Ta4CrSi3 (001) (I4/mcm, tetragonal) / r2SCAN meta-GGA / surface energy per unit area 2.9 J/m2
CsPbBi (Cmc2_1, orthorhombic), non-spin-polarized / r2SCAN meta-GGA / D_calc 6.82 g/cm³ / atomisation energy per atom 2.31 eV per atom
Nb3CrMn2Ge3 (Amm2, orthorhombic) / DFT-LDA / bulk modulus B 214 GPa
BiNi2AlO6 (R3, rhombohedral) / r2SCAN+U+rVV10 / D_calc 7.12 g/cm³ / formation energy ΔE_cp relative to the most competing phases 40 meV atom⁻¹